First-principles data

A neutral Cd_Rh center in tetragonal Rh-Cd compound RhCd2 [P4/mmm] (under -0.8% of biaxial strain in the (001) plane, 24-atom cell, Cd-rich) was studied in PBEsol, where its formation energy E_f equals 0.4 eV.

A Hf_Sc center (site 2 of 2) in orthorhombic ordered Sc0.8In0.2N [Immm] (25% Hf) was studied in mBJ, where its calculated largest spacing between adjacent energy levels near the Fermi level equals 1.467 eV and its calculated HOMO-LUMO energy gap ΔE_HL equals 0.000 eV.

A Ge_P center (site 1 of 2) in orthorhombic ordered AlP0.4As0.4Sb0.2 [Imm2] (1 in 6) was studied in PBEsol (remark: doubtful), where its total magnetic moment per cell equals 0.435 μB and its maximum site-projected spin moment equals 0.048 μB.

cubic Zr-Al compound Zr3Al(111) [Pm-3m] (10.0 Å film) was studied in LDA, where its DOS near E_F (about ±0.2 eV) equals 1.521 states/eV per atom.

Within MACE-MPA-0+D3(BJ) (machine-learned potential), a neutral Cu interstitial in Hf3S4Se2 [P-3m1] (36-atom cell, from the pure elements) is found to have a formation energy E_f of 0.0 eV.

The (100) surface of K2NiAs2 [Cmcm] (9.6 Å film) was studied in PBE, where its vacuum work function equals 2.2 eV.

orthorhombic Fe-Co compound Fe2Co [Fmmm] was studied in PBEsol, where its DOS near E_F (about ±0.2 eV) equals 0.777 states/eV per atom, its average v_F equals 3.589 10⁵ m/s, its spin polarization P close to the Fermi level equals -25.84 % and its maximum site-projected spin moment equals 2.462 μB.

Within SevenNet-l3i5 (machine-learned potential), a neutral V_Ga center in trigonal ordered In0.75Ga0.25N [P3m1] (32-atom cell, from the pure elements) is found to have a formation energy E_f of 6.7 eV.

cubic ordered Al0.75In0.25Sb [P-43m] was studied in PET-OMAD-S (machine-learned potential), where its energy of mixing ΔE_mix (reference states: AlSb and InSb, both in space group F-43m) equals 6.808 meV/atom.

The (100) surface of CdZn2Te3 [I-4m2] (6.6 Å film) was studied in PBE, where its ionization potential (IP) equals 5.1 eV.

An Au_Hg center in hexagonal ordered Hg0.5Zn0.5S [P63mc] (1 in 8) was studied in r²SCANh, where its calculated HOMO-LUMO energy gap ΔE_HL equals 0.000 eV.

A Sb_Te center in trigonal ordered HfS0.5SeTe0.5 [P3m1] (1 in 4) was studied in r²SCAN+D3(BJ), where its DOS near E_F (about ±0.4 eV) equals 0.171 states/eV per atom.

Within SevenNet-l3i5 (machine-learned potential), rhombohedral Fe-Pd compound FePd(11-20) [R-3m] (6.7 Å film) is found to have a γ_surf of 1.6 J/m^2.

Within r2SCAN, tetragonal Zr2Fe(101) (10.4 Å film) is found to have a vacuum work function of 3.8 eV.

Within PBEsol, BeGePAs [R3m] is found to have a lattice constant a of 3.752 Å, a lattice parameter c of 18.17 Å, a theoretical density of 4.217 g/cc, a mean nearest-neighbor separation of 2.238 Å and a minimum interatomic distance of 2.173 Å.

A (10-10)-oriented surface of trigonal tantalum niobium carbide (TaNb2C3) [P-3m1] (8.2 Å film) was studied in PBE (remark: doubtful: it includes the strain energy of another functional's geometry), where its γ_surf equals 3.2 J/m^2.

Experiment gives ZnRh2O4 (Fd-3m) a = 8.54 Å (spinel). Within PBEsol, cubic zinc rhodium oxide (ZnRh2O4) [Fd-3m] is found to have a lattice constant a of 8.496 Å, a theoretical density of 7.260 g/cc, a mean nearest-neighbor separation of 2.008 Å and a mean separation ⟨d⟩ between zinc and its 4 closest neighbors of 1.997 Å.

In experiments on MgF2 (P42/mnm), the optical gap is 11.8 eV (single crystal). Within r2SCAN, rutile MgF2 is found to have a calculated largest spacing between adjacent energy levels near the Fermi level of 8.070 eV and a calculated HOMO-LUMO energy gap ΔE_HL of 8.070 eV.

Within PBE0@PBE, a (010)-oriented surface of orthorhombic yttrium fluoride (YF3) [Pnma] (10.4 Å film) is found to have an electron affinity χ of 1.1 eV.

Within PBEsol, a neutral H_i center in hexagonal La2O2S (30-atom cell) is found to have a total magnetic moment per cell of 1 μB.

Within PET-OMAD-S (machine-learned potential), Sc2InAlN4 [C2/m] is found to have an incompressibility of 204 GPa.

Within r²SCAN+rVV10, fcc Ir(110) [Fm-3m] (12.2 Å film) is found to have a DOS near E_F (about ±0.2 eV) of 1.238 states/eV per atom.

trigonal ordered Cd0.5Zn0.5O [P3m1] was studied in SevenNet-0 (machine-learned potential), where its incompressibility equals 107 GPa.

Within HSE06@PBE, a neutral Zr-on-Hf antisite (site 1 of 2) in Hf3ZrO8 [I-42m] (24-atom cell) is found to have a calculated largest spacing between adjacent energy levels near the Fermi level of 6.335 eV and a calculated HOMO-LUMO energy gap ΔE_HL of 6.335 eV.